DFT results

crystal, functional, work of separation (WoS) [J m-2], shortest interatomic distance across the interface [angstrom], dipole at the interface [eV]
AgInS2(101) (I-42d)/AgAlSe2(101) (I-42d) junction, r2SCAN+rVV10, 1.16, 2.25, -0.20